Formula & Case & Method & Remark & A$_{iso}$(¹⁷O) [MHz] & ¹⁷O HFC tensor principal value of least magnitude [MHz] & Intermediate-magnitude principal component of the oxygen-17 hyperfine interaction [MHz] & Principal value of A(¹⁷O) with the largest magnitude [MHz] \\
\hline
amorphous InGaZnO$_4$ (a-InGaZnO$_4$) & O atom (neighbours Zn at 1.90 Å (which has 3 O), In at 2.05 Å (5 O), In at 2.23 Å (6 O); 2.97 Å from the defect) at an O vacancy (charge +1; the missing O was bonded to 1 Ga and 3 Zn; nearest metals Zn at 1.8 Å, Zn at 1.9 Å, Zn at 2.6 Å, Ga at 3.0 Å and In at 3.4 Å) & HSE06 on r²SCAN geometries & not checked against measurements; a learned potential made the glass; this form is never the stable one in HSE06 & -47.3 & -31.7 & -32.2 & -78.1 \\